First-principles data

formula  symmetry  system  method  remark  result
aqueous [GeCl<sub>2</sub>(H<sub>2</sub>O)] complex  -  trigonal-pyramidal coordination, total spin 0  ωB97M-V/SMD//B3LYP-D4 with no outer waters  -  Wiberg index for the germanium–chlorine bond 0.83; Ge–O(H2O) WBI 0.38
aqueous conversion of [Mn(C6H5O7)(H2O)3] (octahedral, quintet, ligand bound by 1 alcohol O and 2 carboxyl O, protonated at carboxyl O) to [Mn(C6H6O7)(OH)(H2O)2] (octahedral, quintet, ligand bound by 1 alcohol OH and 2 carboxyl O, protonated at carboxyl O and coordinated alcohol O)  -  balanced by liquid water; ligand, in any protonation state: citrate  r2SCAN-D4/SMD//B3LYP-D4 with no outer waters  not checked against measurements  standard Gibbs free energy change at 25 °C 2.5 kJ/mol
V_O defect in the vicinity of the interface between HfO<sub>2</sub>/SiO<sub>2</sub> and Si<sub>0.5</sub>Ge<sub>0.5</sub>(001) coherently strained to Si  -  0.3 Å into the Si0.5Ge0.5 from interface 1, the upper (001) face of Si0.5Ge0.5 against SiO2, total charge 0, reaction: Si-Si + H2O → Si-OH + H-Si  r2SCAN  one path at one site in one model; not checked against measurements  initial-state energy relative to the isolated neutral site and gas-phase H<sub>2</sub>O -1.63 eV; saddle-point energy relative to the neutral site and H<sub>2</sub>O at infinite separation 1.56 eV; ΔE<sub>FS</sub> vs. neutral site + H<sub>2</sub>O(g) -0.05 eV
Si2N2O  Cmc21  Al on Si's site next to O on N's site, charge -1, spin 1/2, about C1 symmetry, nucleus: N with 3 Si at 1.73 to 1.74 Å, 2.73 Å from the atom with the most spin  r2SCAN on HSE06 geometries  this charge is never the stable one  ¹⁴N quadrupole coupling constant e²qQ/h -2.02 MHz; spin density integrated over the atom's Voronoi cell 0.052 electrons
amorphous In-Ga-Zn oxide (In:Ga:Zn = 1:3:6)  -  O atom (neighbours Ga at 1.81 Å (which has 4 O), Zn at 1.96 Å (5 O), In at 2.11 Å (6 O)), defect-free, quenched sample 6  LAK ΔSCF on r2SCAN geometries  not checked against measurements; a learned potential made the glass  ΔE<sub>B</sub>(O 1s) with respect to the pristine-film O average -0.34 eV
NiAl  Pm-3m  randomly placed Ge atoms on Al sites, 25.0 per 100 lattice sites, or 50% of the Al sites  PBEsol  -  D<sub>calc</sub> 7.49 g/cm3; volume change relative to the perfect crystal with the same number of lattice sites (uncertainty at least 0.5 percentage points) 3.0 %
splitting of the silicon–bromine bond of Si(SiH<sub>3</sub>)<sub>3</sub>–Br (a cluster mimicking silicon etched with a halogen) by OH⁻ in water  -  1 M etchant, +4 explicit H2O, direct reaction, no adduct formed  r2SCAN-D4/SMD//B3LYP-D4  this method missed its lab check; the change with temperature is unreliable; rough, as its top isn't a saddle  log10 of the per-bond transition state theory rate in s⁻¹ at 80 °C in 1 M etchant 6.7
tetragonal (P42/nmc) ZrO2 with Mg on 6.25% of the cation sites and Mo on 6.25% of the cation sites  -  stress-free, one quasi-random Zr28Mg2Mo2O64 cell  r2SCAN+rVV10  the tetragonal cell is distorted, and is tetragonal only on average; the cell is held, and may deform if free  Z*(Mg), mean 2.34 e; Z*(Zr), mean 5.44 e; Z*(Mo), mean 5.93 e; Z*(O), mean -2.64 e
indium gallium zinc oxide (InGaZnO<sub>4</sub>)  -  primary O recoil, layered structure with Ga/Zn ordering, lattice parameters b < a < c, bonded to 1 Ga and 3 In, 182-atom cell, 0 K, knock-on direction roughly 3° off [010], 43° away from the nearest bond direction, path passing 0.2 Å from the O atom 3.3 Å ahead, one trajectory after a 15.7 eV recoil  r2SCAN  not checked against measurements; may be off, as a trajectory didn't conserve energy well; may depend on the k-points and the cell's size  maximum potential energy along the trajectory relative to the perfect crystal 12.27 eV
In_Cd-doped wurtzite CdS (P63mc, 1.39% of Cd sites, 2.8×10²⁰ cm⁻³)  -  ordered array of charge-neutral dopants, undoped lattice constants from r2SCAN+rVV10  r2SCAN  not checked against measurements  difference in Fermi level depth in the conduction band (with SOC minus without, undoped host, rigid bands, equal electron count) -0.001 eV
aluminium nitride (AlN)  -  germanium–vacancy defect pair (Ge<sub>Al</sub>–v<sub>N</sub>), total spin moment of 0 μB in the -2 charge state and 1 μB in the -3 charge state  HSE06  -  E(2-/3-) - E<sub>VBM</sub> 4.78 eV; E<sub>CBM</sub> - E(2-/3-) 0.81 eV
elementary step Si<sub>3</sub>H<sub>8</sub>* → SiH<sub>3</sub>SiH<sub>2</sub>* + SiH<sub>3</sub>* on the Si-terminated C54-TiSi<sub>2</sub>(111) slab bearing 3.7 N(CH<sub>3</sub>)<sub>2</sub> species per nm²  -  lateral cell area: 1.36 nm²  RPBE//rev-vdW-DF2  the layer rearranges into a higher form than its reference, and a lower one may exist; a lower path, on which other bonds change too, may exist; it binds differently on the clean surface  difference in gas-referenced transition-state energy between the covered and clean surfaces (covered − clean) 1.76 eV
wolfram (W)  Im-3m, cubic  V randomly substituted for W, concentration of 25.0 per 100 host sites  r2SCAN on PBEsol geometries  -  g(E<sub>F</sub>), electronic density of states per atom at the Fermi level 0.37 states/(eV atom)
SnSe<sub>2</sub> monolayer supported on a polar α-In<sub>2</sub>Se<sub>3</sub>-like Al<sub>2</sub>Se<sub>3</sub> monolayer  -  (1×1)/(1×1) heterostructure, polar layer lattice-matched by strain and polarized away from the SnSe<sub>2</sub> on its six-coordinate side  optB86b-vdW  not checked against measurements  valence band offset (SnSe<sub>2</sub> VBM minus polar-layer VBM) 0.701 eV; valence band maximum of SnSe<sub>2</sub> relative to the vacuum level below the polar layer -4.338 eV; E<sub>CBM</sub>(SnSe<sub>2</sub>) − E<sub>CBM</sub>(polar layer) -0.199 eV; conduction-band minimum (CBM) energy of SnSe<sub>2</sub>, with the vacuum level below the polar layer set to zero -3.598 eV
gas-phase oxidative addition Mo(EtCp)2 + HCl → MoH(EtCp)2Cl  -  -  PBE0-D3(BJ)//ωB97X-D3(BJ)  the same calculation in ωB97M-V missed its lab check on transition metals' reaction enthalpies  molar reaction enthalpy Δ<sub>r</sub>H at T = 298 K -164.5 kJ/mol
reaction Ru(CH2CHCHCH2)(PhEt)* → Ru(CH2CHCHCH2)* + PhEt* on Ru(10-15) precovered with 1.2 PhEt per nm²  -  1.69 nm² cell, PhEt: ethylbenzene  harmonic transition-state theory on r2SCAN+rVV10//rev-vdW-DF2  the same calculation in rev-vdW-DF2 missed its lab check on clean surfaces' barriers; the barrier may be too high, as the path starts above the reactants' lowest state; the saddle has no imaginary mode on a rigid slab; may be too fast, as any rise to the separated fragments isn't counted  log10 of the reactive sticking probability at 300 °C, assuming no blocking by the layer 0.0
amorphous In-Ga oxide (In:Ga = 1:2)  -  O atom (bonded to 2 In and 1 Ga; 3.45 Å from the defect) at interstitial H (charge -1; as H on metal; nearest metals Ga at 1.5 Å, Ga at 2.8 Å, Ga at 3.0 Å, Ga at 3.3 Å and In at 3.4 Å)  r2SCAN  such values missed their lab check; a learned potential made the glass; usually not the lowest form at this charge  nuclear quadrupole coupling constant C_Q of ¹⁷O 6.24 MHz; η<sub>Q</sub> 0.31
MFM capacitor at V = 0 (film: Pca21 HfO<sub>2</sub> (001), both electrodes: Re (0001))  -  single-domain film of 8 cation planes, atomically sharp contacts to hcp rhenium strained to match it, polarization with respect to the cubic fluorite phase  PBEsol on r2SCAN+rVV10 geometries  the same calculation in r2SCAN+rVV10 missed its lab check; the electrode is strained by up to 5.3%; includes any change in the interface's bonding  n-type SBH difference between polarization states (away from minus toward the electrode) -1.26 eV
reaction Rh(MeCp)(chd)* → Rh(cyclo[CH2CHCHCHCHCH])(MeCp)* + H* on Rh(111) precovered with 7.6 O per nm²  -  1.57 nm² cell, chd: 1,3-cyclohexadiene  r2SCAN+rVV10//rev-vdW-DF2  the same calculation in rev-vdW-DF2 missed its lab check on clean surfaces' barriers; the layer has a lower arrangement that the search missed; the layer rearranges into a higher form than its reference, and a lower one may exist; the search may have missed a lower arrangement of the layer; any barrier to entering the layer is left out; the slab's lower magnetic state isn't used  apparent activation barrier, referenced to the gas-phase reactant -0.76 eV
Zn<sub>2</sub>SnO<sub>4</sub> (P<sub>4122</sub>) with 3.12% of the Zn atoms replaced by Ga (7.7×10²⁰ cm⁻³)  -  ordered neutral dopants, site CN = 6 (O neighbors), undoped-host lattice (r2SCAN), site sym. 2, w/o SOC  LAK on r2SCAN geometries  not checked against measurements; another form is close in energy, and other methods may prefer it  E<sub>F</sub> relative to the CB edge (undoped host, equal number of excess electrons, jellium countercharge) 0.947 eV
solid Sn(C7H11N2)2 (C7H11N2 has SMILES CN(C)Cc1ccc[n-]1)  -  crystal of discrete molecules packed in P21/c, 4 f.u. in the primitive cell  PBE0-D4//rev-vdW-DF2  the same calculation in rev-vdW-DF2 missed its lab check on differences between like compounds; melting and decomposition are ignored; this method overstates metal-organics' vapor pressures, on average over tenfold  log10 vapour pressure (Pa) at 25 °C -4.0; log10 vapour pressure (Pa) at 125 °C 1.1; log10 vapour pressure (Pa) at 175 °C 2.8; log10 vapour pressure (Pa) at 225 °C 4.1; temperature at which the vapour pressure of the solid reaches 1 Torr 427 K
Ta<sub>2</sub>O<sub>5</sub> in non-crystalline form  -  reaction Ta-O + HBr → Ta-Br + H-O of one molecule with one Ta-O bond, breaking one 1.9 Å bond picked so that both TS and product lie low in energy, where the target Ta has 5 bonds to O and the outgoing O has 2 to Ta meeting at 147°  r2SCAN+rVV10  barely checked against measurements; a learned potential made the glass; probably about 0.2 eV too low, to judge by coupled cluster on molecules; the search is unsure in glasses with a metal; the attacked bond doesn't fully break  relative TS energy ΔE<sub>TS</sub> (w.r.t. the gas-phase reactant and guest-free glass) 0.60 eV; activation energy relative to the molecule's lowest-energy state next to the bond 0.23 eV
cubic BAs  F-43m  As on B's site next to As on B's site, in its lowest form at each charge  HSE06  the spin is unsure; the pair may not be bound; not checked against measurements  defect level E(+2/+1) − E<sub>v</sub>, hydrostatic strain with ΔV/V₀ = -1.5% 0.740 eV; defect level E(+2/+1) − E<sub>v</sub>, hydrostatic strain with ΔV/V₀ = +1.5% 0.775 eV; charge transition level ε(+2/+1) relative to the VBM at -2% biaxial strain in the (001) plane, most favorable defect orientation 0.507 eV; charge transition level ε(+2/+1) relative to the VBM at +2% biaxial strain in the (001) plane, most favorable defect orientation 0.531 eV; Fermi level above E<sub>V</sub> at which the stable charge state changes between +2 and +1, for the lowest-energy defect orientation at -1% strain under uniaxial stress along [110] 0.609 eV; Fermi level above E<sub>V</sub> at which the stable charge state changes between +2 and +1, for the lowest-energy defect orientation at +1% strain under uniaxial stress along [110] 0.713 eV
hafnium zirconate (HfZrO<sub>4</sub>)  Pc, monoclinic  gallium–yttrium defect pair (Ga<sub>Hf</sub>–Y<sub>Zr</sub>), alloy with ordered site occupancies, energetically preferred defect structure taken separately for each charge  r2SCAN  the pair may not be bound; its two charges lie on unlike sites or axes; not checked against measurements  E(0/2-) - E<sub>VBM</sub> 0.53 eV; pressure coefficient of ε(0/-2) − E<sub>V</sub> -6 meV/GPa; pressure coefficient of E<sub>C</sub> − ε(0/-2) 19 meV/GPa
amorphous In-Zn mixed oxide with a molar In-to-Zn ratio of 1:1  -  O atom (bonded to 4 In; 3.56 Å from the defect) at an O vacancy (charge +2; the missing O was bonded to 2 In and 2 Zn; nearest metals Zn at 2.1 Å, In at 2.3 Å, Zn at 2.5 Å, In at 3.0 Å and In at 3.6 Å)  LAK on r2SCAN geometries  such values missed their lab check; a learned potential made the glass; includes a lasting rearrangement of the glass  nuclear quadrupole coupling constant C_Q of ¹⁷O 2.06 MHz
NiSi  Pnma  P migration by the interstitial mechanism, at rest P takes a site of Si and pushes that atom out, at the highest saddle for diffusion in three dimensions, P next to 4 Si and 5 Ni, host Si displaced off the lattice sites  r2SCAN  -  closest P-Si contact 2.15 Å; closest P-Ni contact 2.16 Å; distance from P to the nearest ideal Si lattice site (vacant) 1.48 Å
OH-terminated m-HfO<sub>2</sub>(-111) (terminal OH: 2.3 nm⁻², bridging OH: 2.3 nm⁻²)  -  surface Hf atom (bonded to 6 O and H; 1.6 Å below the adsorbate-free surface's top heavy atom) beside the adsorbed product of the step O-SiH2(NHtBu)* + H2O → O-SiH2(OH)* + tBuNH2 (earlier: SiH2(NHtBu)2 binds at O-H and loses NHtBu as tBuNH2), at a coverage of 0.76/nm²  HSE06 ΔSCF on r2SCAN+rVV10 geometries  its lab check passed, but had no case like this; the product may have lower forms; less sure for a transition metal in a compound  hafnium 4f7/2 core-electron binding energy shift (ΔCEBE) from the same level in the substrate 0.03 eV
hydroxylated α-Al<sub>2</sub>O<sub>3</sub>(0001) (15.3 bridging OH/nm²)  -  Cl atom (in ClHSi; bonded to Si; accepting an H bond from O) of the adsorbed product of the step O-H* + O-SiHCl2* → (O)2SiHCl* + HCl (earlier: SiHCl3 binds at O-H and loses Cl as HCl), at a coverage of 0.73/nm²  PBEsol ΔSCF on r2SCAN+rVV10 geometries  not checked against measurements; the product may have lower forms  ΔBE(Cl 2p3/2) vs. Cl bonded to Si in SiHCl<sub>3</sub>(g) -3.50 eV
germanium interstitial in amorphous ZrO<sub>2</sub>  -  defect charge +4, ensemble average over cells  DD-PBE0 on r2SCAN geometries  not checked against measurements; a learned potential made the glass; a lower path may be missing; a saddle is unconfirmed  diffusion barrier for 10 Å of travel starting at the global-minimum site 4.12 eV
α-cristobalite SiO<sub>2</sub>(101) surface with 4.9 single silanol groups per nm²  -  band of the rock of CH3 bonded to C (mixed with the C-C stretch of CH3 bonded to C; the 3rd highest in wavenumber of 5 such; 4 modes per cell) at the reacting site after the step O-SiMe3* + [AlMe2(OiPr)]2 → O-Al2Me3(OiPr)2* + SiMe4 (earlier: SiMe3(NMe2) binds at O-H and loses NMe2 as HNMe2), A<sub>cell</sub> = 1.6 nm²  r2SCAN+rVV10  such values missed their lab check in r2SCAN+rVV10; the product may have lower forms  harmonic vibrational frequency of the band's lowest mode 929 1/cm; ν̃_harm of the band's highest-wavenumber component 943 1/cm
(0001) face of wurtzite-structure ZnO after hydroxylation, carrying 5.6 OH bridges per nm²  -  surface Zn atom (bonded to 4 O; 1.3 Å below the adsorbate-free surface's top heavy atom) beside intact adsorbed trisilylamine, at a coverage of 0.92/nm²  PBEsol ΔSCF on r2SCAN+rVV10 geometries  its lab check passed, but had no case like this; the slab has an unscreened polarization field; the slab's own field lowers the top's lines by roughly 0.2 eV against the substrate's; its calibration, in a metal, may not carry over; at best metastable, as a reacted form is lower; a bond of the surface opens  Zn 2p3/2 binding energy (referenced to the vacuum level of the adsorbate-free surface, calibrated to one measured line) 1024.29 eV
transition state in the aqueous cleavage of the Si-N bond of Si(CH3)3-NHSiH3 (a cluster model of SiCN) by HF with H3PO4  -  3 further explicit waters, etchant at 1 mol/L, its parts already together, direct path with no adduct; at this point: Si-F forms, Si-N breaks and H transfer  ωB97M-V/SMD//B3LYP-D4  -  Si(central)–N(leaving) Wiberg index 0.52; partial charge on the central Si from IAO population analysis 1.49 e; IAO-derived partial atomic charge on the N being displaced -0.92 e; WBI of the forming Si–F bond 0.10